Computed values

reaction Ti(N(CH3)2)3(Cp)* → Ti(CH3NCH2)(N(CH3)2)2(Cp)* + H* on Si-terminated C54-TiSi2(111) precovered with 13.2 H per nm², supercell area of 1.82 nm²
functional: RPBE//rev-vdW-DF2
remark: the surface itself rearranges; the layer rearranges into a lower form than its reference; the layer has a lower arrangement that the search missed; counts from the reactant's rearranged layer; the top may be too high, as its layer is in a higher form than the reactant's; the search may have missed a lower arrangement of the layer; may include a further rebuilding of the surface; no saddle, and the path may rise further; the reactant is unbound in this method, so this means little
top of the proposed energy profile, referenced to the adsorbed reactant: 1.47 eV

O vacancy with 2 N in place of 2 O beside it near the interface of orthorhombic Hf0.5Zr0.5O2(100) on amorphous SiO2, located 0.3 Å inside the orthorhombic Hf0.5Zr0.5O2 layer from interface 1
functional: HISS
remark: one site in one model; a metastable level in HSE06; the defect moves or rebonds away from this site; includes a wider rearrangement of the stack; the same calculation in HSE06 missed its lab check
defect charge transition energy (+2/+1) above the valence band edge of orthorhombic Hf0.5Zr0.5O2: 2.32 eV
defect charge transition energy (+1/0) above the valence band edge of orthorhombic Hf0.5Zr0.5O2: 2.36 eV

TaCl5 on CH3CH(CH2)CH3-covered, Al-terminated Al3Ta(110) (CH3CH(CH2)CH3 coverage 3.6 nm⁻²), supercell area of 1.4 nm²
functional: optB88-vdW//rev-vdW-DF2
remark: a rough estimate, and no saddle; the path's top lies elsewhere
penetration barrier through the adlayer, relative to the gas-phase molecule: 0.50 eV

amorphous indium zinc oxide with an atomic In:Zn ratio of 5:1, O atom (bonded to 3 In and 1 Zn; 3.12 Å from the defect) at an O vacancy (charge 0; the missing O was bonded to 4 In; nearest metals In at 1.9 Å, In at 2.3 Å, In at 2.5 Å, In at 2.7 Å and Zn at 3.1 Å)
functional: DFT-r2SCAN
remark: such values missed their lab check; a learned potential made the glass; it may ionize in a larger cell
¹⁷O NMR quadrupolar coupling parameter C_Q: 3.70 MHz
EFG tensor asymmetry: 0.46

β-Ga2O3 [C2/m], Cl on O's site next to Mg on Ga's site, charge +1, spin 1/2, on the O site with 3 Ga at a mean 1.91 Å and the Ga site with 6 O at a mean 2.00 Å, about C1 symmetry, nucleus: Mg with 5 O at 1.95 to 2.17 Å and 1 Cl at 2.40 Å, part of the defect, 2.17 Å from the atom with the most spin
functional: r2SCAN on HSE06 geometries
remark: the sign means little, as η is near 1
magnesium-25 quadrupole coupling constant eQV_zz/h: 8.04 MHz

clean Ta(110) surface, surface Ta atom (bonded to H and 10 Ta; level with the adsorbate-free surface's top heavy atom; one of 3 alike) beside reacted AsH3 (split into As (on Ta) and 3 × H (on Ta)), coverage 0.81 × 10¹⁴ cm⁻²
functional: r2SCAN on r2SCAN+rVV10 geometries
remark: other products may be lower
atoms-in-molecules (AIM) charge on Ta in the ground state: 0.06 e
Bader charge on core-ionised Ta, counting the hole's positive charge: -0.64 e
max–min spread in initial-state Ta 4f7/2 chemical shifts among like atoms: 0.13 eV

diffusion of the pair of substitutional Si and a vacancy on Ni sites along the Σ7 (321)[-111] symmetric tilt grain boundary in CsCl-type NiAl
functional: DFT-PBEsol
remark: not checked against measurements; a path might leave an antisite behind
ΔEm ([-111]): 1.97 eV
ΔEm ([1-45]): 2.32 eV

an α-In2Se3-type monolayer of GaInSe2Te (Se-Ga-Te-In-Se from the bottom), the polar form is the one with its fourfold metal below, in the reversed form with its fourfold metal above, on the polar form's lattice
functional: r2SCAN+rVV10
remark: not checked against measurements; the gap closes away from the polar form, so it's sensitive to the k-mesh
energy difference ΔE with respect to the polar phase: 289.40 meV per 5-atom cell

clean (100)-oriented TiN surface, C atom (in C12H29N3Ta; bonded to N and 3 C) of the adsorbed product of the step Ta(NtBu)(NEt2)3 → Ta(NtBu)(NEt2)2* + NEt2*, coverage 0.86 × 10¹⁴ cm⁻²
functional: r2SCAN on r2SCAN+rVV10 geometries
remark: the product may have lower forms
atoms-in-molecules (AIM) charge on C in the ground state: 0.45 e

Co [P6_3/mmc], unsupported (10-10) film with a thickness of 2.98 nm, made, 28-atomic-layer slab, Co-terminated on both sides with an unrelaxed first interlayer spacing of 0.71 Å
functional: r2SCAN on rescaled PBEsol geometries
remark: this method missed its lab check on elements' work functions
work function: 4.73 eV

dissociation of adsorbed SiH2Cl2 into SiHCl2* and H* on Si-terminated NbSi2(10-12) bearing 7.8 CH3 per nm², supercell area of 1.53 nm²
functional: optB88-vdW//rev-vdW-DF2
remark: the same calculation in rev-vdW-DF2 missed its lab check on clean surfaces' barriers; the surface itself rearranges; the layer rearranges into a higher form than its reference, and a lower one may exist; may include a further rebuilding of the surface; the barrier may be far too high, as the top wasn't joined to the reactant; no saddle, as the path falls straight to the products
highest energy on the proposed pathway, referenced to products adsorbed on separate slabs: 1.33 eV

AlN, scandium–germanium defect pair (ScAl–GeAl), charge 0, spin 1/2, about C1 symmetry, nucleus: Al with 4 N at 1.87 to 1.90 Å, 3.17 Å from the atom with the most spin
functional: DD-PBE0 on HSE06 geometries
remark: this charge is never the stable one; the isotropic part lacks core polarization
isotropic ²⁷Al HFCC: 18.0 MHz
²⁷Al anisotropic hyperfine constant b (A∥ = a + 2b): 1.45 MHz

gaseous TaO(OH)2, name: dihydroxooxotantalum
functional: binary-encounter-Bethe (BEB) theory on G0W0 levels//ωB97X-D3(BJ)
remark: not checked against measurements
total electron ionization cross section at 70 eV: 10.4 Å²
total electron ionization cross section at 100 eV: 10.4 Å²
total electron ionization cross section at 200 eV: 8.74 Å²
total electron ionization cross section at 500 eV: 5.38 Å²
total electron ionization cross section at 1000 eV: 3.33 Å²

initially bare Ge(100), with buckled dimers (p(2×2)), then modified (added Br: 12.5 per nm²), recoil ejection of GeBr2 from the surface, kick along the outward normal to the group GeBr2 as a whole, which has 2 Ge-Ge bonds to the surface and whose Ge lies 1.57 Å below the highest atom, 1.28 nm² cell at 0 K, one trajectory after a recoil of 3.29 eV
functional: r2SCAN molecular dynamics
increase in potential energy at t = 410.79 fs: 2.37 eV
increase in potential energy at t = 500.79 fs: 2.31 eV
increase in potential energy at t = 590.79 fs: 2.13 eV
increase in potential energy at t = 686.79 fs: 2.25 eV

CaF2 [Fm-3m], hydrogen–sodium defect pair (H_i–Na_Ca), q = 0, C2v
functional: PBEsol at r2SCAN's lattice
⟨d(H–F)⟩ over 2 F neighbors of the defect H: 1.139 angstrom
H···F distance from the defect H atom to the nearest acceptor it points toward: 1.138 angstrom
Na–H bond length at the defect: 2.187 angstrom

monoclinic ZrO2 [P2_1/c], lead dopant on a zirconium site (PbZr), net spin moment: 0 μB for charge 0, 1 μB for charge -1
functional: HSE06 + one-dimensional multiphonon theory
remark: one charge is never the lowest (negative U); such values missed their lab check badly, and real capture can be far faster
electron trapping cross-section at 300 K, direct multiphonon mechanism, trap charge 0 before capture: 3e-16 cm²
electron trapping cross-section at 150 K, direct multiphonon mechanism, trap charge 0 before capture: 2.5e-16 cm²
electron trapping cross-section at 450 K, direct multiphonon mechanism, trap charge 0 before capture: 4.7e-16 cm²
Cn (300 K, direct multiphonon capture, defect charge q = 0 before capture): 2e-09 cm³/s
apparent activation energy for thermally activated electron capture, from σn(T) near 300 K, capture at charge 0: 0.02 eV

single Mg adatom on α-cristobalite SiO2(101) with 2.4 OSiMe3 and 2.4 OH per nm², before reaction with the surface
functional: r2SCAN+rVV10
remark: this method missed its lab check; an atom lies within the surface
binding energy relative to the free atom (positive = bound): 0.16 eV

gaseous MnO3, name: manganese trioxide
functional: binary-encounter-Bethe (BEB) theory on Hartree-Fock orbitals with an ωB97M-V threshold
remark: not checked against measurements; its ionization threshold is unsure
kiz (Maxwellian, Te = 2 eV): 2.9e-17 m³/s
kiz (Maxwellian, Te = 3 eV): 4e-16 m³/s
kiz (Maxwellian, Te = 5 eV): 4e-15 m³/s
kiz (Maxwellian, Te = 10 eV): 2.9e-14 m³/s

the reaction MoO2Br2* + H* → MoO2Br* + HBr* on Mo/Si-terminated tetragonal MoSi2(110)
functional: optB88-vdW//rev-vdW-DF2
remark: this method puts whole depositions too far uphill
ΔrE for separately adsorbed species: 1.36 eV

reduced-density amorphous InGaZnO4 (ρ = 5.53 g cm⁻³), In atom (bonded to 6 O; 3.75 Å from the defect) at an O vacancy with one H 2.7 Å away (charge -1; as H on metal; the missing O was bonded to 2 In and 1 Zn; the metals nearest to the vacant site are Zn at 1.7 Å, In at 1.7 Å, In at 2.3 Å, Zn at 3.2 Å and In at 3.3 Å)
functional: HSE06 on r2SCAN geometries
remark: such values missed their lab check, which had only other elements; a learned potential made the glass; metals trap two of the electrons, and in HSE06 such forms are almost never as stable as charge +1
C_Q(¹¹⁵In): 238 MHz

4H-SiC [P63mc], P on C's site next to P on Si's site, 4H polytype, charge +1, spin 1/2, on the hexagonal site of C and the quasi-cubic site of Si, about Cs symmetry, nucleus: C with 4 Si at 1.88 to 1.89 Å, 4.49 Å from the atom with the most spin, mean of 2 alike
functional: PBEsol on HSE06 geometries
remark: this charge is never the stable one
A_iso(¹³C): 19.6 MHz
axial component b of the carbon-13 hyperfine tensor (A∥ = a + 2b): 0.66 MHz
atomic spin population (Voronoi partitioning): 0.009 electrons

HfZrO4 [Pc], magnesium dopant on a hafnium site (MgHf), polar orthorhombic polymorph, Hf/Zr ordered in alternate (001) layers, net charge -2, local symmetry C1
functional: HSE06 at r2SCAN's lattice
⟨d(Mg–O)⟩ over 3 O neighbors of the defect Mg: 2.105 angstrom

the reaction Al(CH3)3* + ZrBr4* → Al(CH3)3Br* + ZrBr3* on Al-terminated D023-ZrAl3(110)
functional: harmonic transition-state theory on r2SCAN+rVV10//rev-vdW-DF2
remark: the same calculation in rev-vdW-DF2 missed its lab check on barriers; close to its periodic image, so may depend on the cell's size
log10 of the forward rate constant in s⁻¹ at 200 °C, per site at unit coverages: -6.3
log10 of the forward rate constant in s⁻¹ at 300 °C, per site at unit coverages: -2.9
log10 of the forward rate constant in s⁻¹ at 400 °C, per site at unit coverages: -0.5
common logarithm of the rate constant of the back reaction in s⁻¹ per site, at 300 °C and unit coverages: 5.8

CuI [F-43m], in shear on (111) along [11-2], other stresses relaxed
functional: DFT-r2SCAN
true (Cauchy) shear stress when sheared by 21%: 1.68 GPa
true (Cauchy) shear stress when sheared by 24.5%: 1.83 GPa
true (Cauchy) shear stress when sheared by 28%: 1.95 GPa
true (Cauchy) shear stress when sheared by 31.5%: 2.04 GPa
true (Cauchy) shear stress when sheared by 35%: 2.13 GPa
true (Cauchy) shear stress when sheared by 38.5%: 2.20 GPa

N(CH3)2 elimination from Mo((CH3)3CN)2(N(CH3)2)2* to Mo((CH3)3CN)2(N(CH3)2)* + N(CH3)2* on Mo(321) with a CH3 precoverage of 5.4 per nm², supercell area of 1.67 nm²
functional: rev-vdW-DF2
remark: this method missed its lab check on clean surfaces' barriers; the layer rearranges into a higher form than its reference, and a lower one may exist; an adsorbed state may be short-lived; the barrier may be far too high, as the path may not begin at the reactant's lowest pose; the saddle has no imaginary mode on a rigid slab; the search may have missed a lower arrangement of the layer
transition-state energy relative to the adsorbed reactant: 0.82 eV

gaseous Hf(NMe2)(OMe), name: (dimethylamido)(methoxo)hafnium
functional: binary-encounter-Bethe (BEB) theory on G0W0 levels//ωB97X-D3(BJ)
remark: not checked against measurements
maximum total ionisation cross section by electron impact: 19.7 Å²
peak position of the electron-impact ionization cross section: 68 eV

gaseous Pb(OH)4, name: tetrahydroxolead
functional: G0W0@ωB97X-D3(BJ)//ωB97X-D3(BJ)
remark: not checked against measurements
EB of occupied level 8 (numbered from the HOMO, degenerate levels grouped): 31.1 eV

Cl⁻ attack on a WO2(OH)-OWO2OH cluster representing WO3 with W–O bond rupture in aqueous medium, 3 extra explicit H2O, [etchant] = 1 M, incoming ligand coordinates to the metal first
functional: B3LYP-D4/C-PCM
remark: this method missed its lab check; rough, as its top isn't a saddle; the metal has fewer neighbors than in many solids, so may react far more easily than its film; the metal may hold too few waters; ωB97M-V's barriers on metals are below measured ones; forms with a further bridge, which can be much lower, were left out
ΔG(lower → upper point) at T = 25 °C using the barrier-determining pair from ωB97M-V: 41.9 kJ/mol

amorphous In-Ga-Zn oxide (In:Ga:Zn = 1:1:2), O atom (bonded to 3 In and 1 Zn; 2.77 Å from the defect) at an O vacancy (charge +2; the missing O was bonded to 2 In and 2 Zn; nearest metals Zn at 2.3 Å, In at 2.3 Å, In at 2.4 Å, Zn at 2.9 Å and Zn at 3.2 Å)
functional: DFT-r2SCAN
remark: such values missed their lab check; a learned potential made the glass; includes a lasting rearrangement of the glass
¹⁷O NMR quadrupolar coupling parameter C_Q: 1.11 MHz
EFG tensor asymmetry: 0.20

cubic Y2O3 [Ia-3], interstitial O next to interstitial O, charge +1, spin 1/2, about C1 symmetry, nucleus: O with 4 Y at 2.27 to 2.32 Å, 2.68 Å from the atom with the most spin
functional: DD-PBE0 on HSE06 geometries
isotropic hyperfine parameter a for ¹⁷O: -2.86 MHz
uniaxial hyperfine constant b of the oxygen-17 nucleus (A∥ = a + 2b): -4.59 MHz
oxygen-17 quadrupole coupling constant (QCC): -0.79 MHz
atomic spin population (Voronoi partitioning): 0.024 electrons

a-InGaZnO (In:Ga:Zn = 2:3:1), In atom (bonded to 5 O; 3.98 Å from the defect) at an O vacancy holding two H (charge +2; as one H on metal and a hydroxyl; the missing O was bonded to 1 In and 2 Ga; nearest metals Ga at 1.8 Å, In at 2.2 Å, Ga at 2.5 Å, Ga at 3.4 Å and Ga at 3.8 Å)
functional: LAK on r2SCAN geometries
remark: such values missed their lab check, which had only other elements; a learned potential made the glass
C_Q(¹¹⁵In): 209 MHz

interstitial oxygen in amorphous indium gallium zinc oxide (In:Ga:Zn = 3:2:1), where the defect of charge 0 is a peroxide species, first O coordinated to Ga at 1.88 Å and In at 2.26 Å, second to In at 2.10 and 2.24 Å
functional: DD-PBE0
remark: a learned potential made the glass; not checked against measurements, and a related check on crystals missed; one site in one model
charge-state transition level (−2/0) under the CBM: 1.23 eV
charge-state transition level (−2/0) referenced to the VBM: 2.05 eV